Calculated properties

compound, space group, system, method, remark, result
TaZrTeS3, Pm, -, r²SCAN+rVV10, -, density of states within about 0.4 eV of the Fermi level 0.374 states/eV per atom
B1 MgTe, -, "(001) slab, film thickness 11.9 Å", DFT-LDA, doubtful: it includes the strain energy of another functional's geometry, surface energy 0.41 J/m²
WMo3Se4Te4, "Imm2, orthorhombic", "neutral Se vacancy (next to 1 Mo and 2 W), pure-element reservoirs, 24-atom supercell", DFT (PBE), doubtful: it includes the strain energy of another functional's geometry, formation energy 3.11 eV
Ge4Se3S, "R3m, rhombohedral", -, GLLB-SC, -, mean electron effective mass 0.25 electron masses